HSEsol gives Fr2 Se1(110) in Fm-3m, #225 (d_slab = 6.0 Å) a calculated smallest direct gap of 1.958 eV. MACE-MPA-0 (machine-learned potential) predicts that BaSrMgIn in F-43m has an average volume per atom of 36.9 Å^3/atom. PET-OMat-S (machine-learned potential) gives Sr4Rh2Au2CN in I4/mmm an average volume per atom of 22.9 Å^3/atom. DFT (PBEsol) gives Cl6 Rb2 Ta1(111) in Fm-3m, #225 (d_slab = 23.0 Å) a work function of 3.40 eV. optPBE-vdW predicts that Te2 Y1(100) in P4/nmm, #129 (d_slab = 11.0 Å) (remark: doubtful: it includes the strain energy of another functional's geometry) has a surface energy σ of 0.50 J m-2. DFT (PBEsol) predicts that tetragonal perovskite SnTiO₃ (remark: doubtful) has an effective mass of electrons of 0.99 m_0. HSE06 hybrid DFT predicts that W incorporated on the Ti sublattice (W_Ti) (site 1 of 2) in gamma-Ti₃O₅ (doped with 4.17% tungsten) (remark: doubtful: the cell isn't fully relaxed) has a DOS within ~0.4 eV of EF of 0.119 states/eV per atom. DFT (PBEsol) predicts that a neutral Au-site vacancy (V_Au) in Au1 Ni2 Sn2 in P3m1, #156 (30-atom simulation cell, with respect to the elemental phases) has a formation energy of 0.94 eV. HSE06 hybrid DFT gives the (100) surface of TiCuGeSi in P4/nmm (7.2 Å film) a calculated energy gap of 0.00 eV. SG4 gives Sc substituting for Y in Mg3Y2Cu in R-3m (1 in 8) an energy of substitution of 0.24 eV. HSE06 hybrid DFT predicts that Bi substituting for Zn in defect chalcopyrite ZnGa2Se4 in I-4 (1 in 5) has an energy of substitution of 3.11 eV. DFT (PBEsol) gives In incorporated on the Tl sublattice (In_Tl) in Tl1 Y3 in R-3m, #166 (+0.75% (111) epitaxial strain, dopant fraction 1/9) an a of 6.816 angstrom, a c of 8.253 angstrom, a mean distance between the dopant and its 12 nearest neighbours of 3.388 angstrom and a lattice volume change on a per-atom basis of 0.013 %.